Within DFT-r2SCAN, a neutral missing As atom (site 3 of 5) in As5Ga4In in Cm (30-atom cell) (remark: doubtful) is found to have a net spin moment of the cell of 0.334 μB and a largest spin moment on one atom of 0.044 μB. Ge2Ni2Pd4Si in Amm2 was studied in r2SCAN-L, where its density of states within about 0.4 eV of the Fermi level equals 0.286 states/eV per atom. Within DFT-r2SCAN, a neutral missing O atom in Ga2OSc6 in Fm-3m (36-atom cell) is found to have a density of states within about 0.4 eV of the Fermi level of 0.995 states/eV per atom. A (110) slab of CoGeSn in F-43m (14.5 Å film) was studied in DFT-PBEsol, where its surface energy equals 1.10 J/m2. NiPd2Zn in Fm-3m was studied in optB86b-vdW, where its density of states within about 0.4 eV of the Fermi level equals 1.237 states/eV per atom, its spin polarisation near the Fermi level equals -42.23 % and its largest spin moment on one atom equals 0.459 μB. Within HSE03, a (101) slab of Mo5Ta4Ti in P4/mmm (9.4 Å film) (remark: doubtful: it includes the strain energy of another functional's geometry) is found to have a surface energy of 3.10 J/m2. A neutral Ar interstitial in La2Ir4CoAs3 in P-4m2 (30-atom cell) was studied in PBEsol+DMFT, where its largest lasting moment of a d shell in the paramagnet equals 0.810 μB and its largest instantaneous moment of a d shell equals 1.600 μB. Within MACE-MPA-0 (machine-learned potential), HfTa2TiSi2 in Pmc21 is found to have a shear modulus (Hill average) of 93.89 GPa, a Young's modulus (Hill average) of 240.0 GPa, a highest zone-centre vibration of the computed cell of 330.5 cm⁻¹, an energy of mixing from TaTiSi and HfTaSi in the P4/mbm structure of 9.300 meV/atom, a Poisson's ratio (Hill average) of 0.278 and a longitudinal speed of sound in a polycrystal of 5.334 km/s. Within DFT (LDA), AgMnO2 in C2/m (remark: not the ground state) is found to have a density of states within about 0.2 eV of the Fermi level of 0.163 states/eV per atom, a mean Fermi velocity of 2.017 10⁵ m/s, a spin polarisation near the Fermi level of 7.22 % and a largest spin moment on one atom of 3.527 μB. Within r2SCAN+SOC, a (0001) slab of Ir2Pt in P-3m1 (20.0 Å film) is found to have a work function of 5.66 eV. Within r2SCAN+rVV10, Ni substituting for Au in LaAuO in P4/nmm (1 in 16) is found to have a substitution energy of 2.20 eV. A (100) slab of PbFCl-type gadolinium oxychloride (3.9 Å film) was studied in HSE03, where its electron affinity equals 1.93 eV.